We ran binary-encounter-Bethe (BEB) theory on Hartree-Fock orbitals with an ωB97M-V threshold on gaseous SiMeI (name: iodo(methyl)silicon) (remark: not checked against measurements) and found that its total electron-impact ionization cross section at 10 eV is 0.382 Å², its total electron-impact ionization cross section at 12 eV is 1.56 Å², its total electron-impact ionization cross section at 15 eV is 3.58 Å², its total electron-impact ionization cross section at 20 eV is 6.53 Å², its total electron-impact ionization cross section at 30 eV is 9.97 Å² and its total electron-impact ionization cross section at 50 eV is 12.0 Å².
We ran binary-encounter-Bethe (BEB) theory on Hartree-Fock orbitals with an ωB97M-V threshold on gaseous SnMe2(NH2)2 (name: diamidodimethyltin) (remark: not checked against measurements) and found that its total electron-impact ionization cross section at 10 eV is 0.189 Å², its total electron-impact ionization cross section at 12 eV is 0.708 Å², its total electron-impact ionization cross section at 15 eV is 2.10 Å², its total electron-impact ionization cross section at 20 eV is 5.47 Å², its total electron-impact ionization cross section at 30 eV is 10.2 Å² and its total electron-impact ionization cross section at 50 eV is 14.1 Å².
We ran binary-encounter-Bethe (BEB) theory on Hartree-Fock orbitals with an ωB97M-V threshold on gaseous TiCpCl2 (name: dichloro(cyclopentadienyl)titanium) (remark: not checked against measurements; Hartree-Fock's electronic state may differ from DFT's) and found that its total electron-impact ionization cross section at 10 eV is 0.453 Å², its total electron-impact ionization cross section at 12 eV is 1.09 Å², its total electron-impact ionization cross section at 15 eV is 3.27 Å², its total electron-impact ionization cross section at 20 eV is 7.57 Å², its total electron-impact ionization cross section at 30 eV is 13.6 Å² and its total electron-impact ionization cross section at 50 eV is 18.6 Å².
We ran binary-encounter-Bethe (BEB) theory on Hartree-Fock orbitals with an ωB97M-V threshold on gaseous CFClI2 (name: chlorofluorodiiodomethane) (remark: not checked against measurements) and found that its total electron-impact ionization cross section at 10 eV is 0.0982 Å², its total electron-impact ionization cross section at 12 eV is 1.05 Å², its total electron-impact ionization cross section at 15 eV is 3.37 Å², its total electron-impact ionization cross section at 20 eV is 6.91 Å², its total electron-impact ionization cross section at 30 eV is 11.4 Å² and its total electron-impact ionization cross section at 50 eV is 14.6 Å².
When gaseous Fe(PF3)3 (name: tris(trifluorophosphine)iron) is calculated with binary-encounter-Bethe (BEB) theory on Hartree-Fock orbitals with an ωB97M-V threshold (remark: not checked against measurements; Hartree-Fock's electronic state may differ from DFT's), the total electron-impact ionization cross section at 10 eV is 0.174 Å², the total electron-impact ionization cross section at 12 eV is 0.481 Å², the total electron-impact ionization cross section at 15 eV is 1.06 Å², the total electron-impact ionization cross section at 20 eV is 2.36 Å², the total electron-impact ionization cross section at 30 eV is 7.32 Å² and the total electron-impact ionization cross section at 50 eV is 13.3 Å².
We ran binary-encounter-Bethe (BEB) theory on Hartree-Fock orbitals with an ωB97M-V threshold on gaseous TiI2 (name: titanium diiodide) (remark: not checked against measurements; Hartree-Fock's electronic state may differ from DFT's) and found that its total electron-impact ionization cross section at 10 eV is 1.17 Å², its total electron-impact ionization cross section at 12 eV is 3.32 Å², its total electron-impact ionization cross section at 15 eV is 6.65 Å², its total electron-impact ionization cross section at 20 eV is 10.5 Å², its total electron-impact ionization cross section at 30 eV is 14.2 Å² and its total electron-impact ionization cross section at 50 eV is 15.8 Å².
When gaseous PFBr (name: bromofluorophosphorus) is calculated with binary-encounter-Bethe (BEB) theory on Hartree-Fock orbitals with an ωB97M-V threshold (remark: not checked against measurements), the total electron-impact ionization cross section at 10 eV is 0.144 Å², the total electron-impact ionization cross section at 12 eV is 0.391 Å², the total electron-impact ionization cross section at 15 eV is 1.48 Å², the total electron-impact ionization cross section at 20 eV is 3.18 Å², the total electron-impact ionization cross section at 30 eV is 5.57 Å² and the total electron-impact ionization cross section at 50 eV is 7.44 Å².
When gaseous MoOCl(OMe) (name: chloro(methoxo)oxomolybdenum) is calculated with binary-encounter-Bethe (BEB) theory on Hartree-Fock orbitals with an ωB97M-V threshold (remark: not checked against measurements; Hartree-Fock's electronic state may differ from DFT's), the total electron-impact ionization cross section at 10 eV is 0.0838 Å², the total electron-impact ionization cross section at 12 eV is 0.249 Å², the total electron-impact ionization cross section at 15 eV is 1.24 Å², the total electron-impact ionization cross section at 20 eV is 3.80 Å², the total electron-impact ionization cross section at 30 eV is 7.74 Å² and the total electron-impact ionization cross section at 50 eV is 11.2 Å².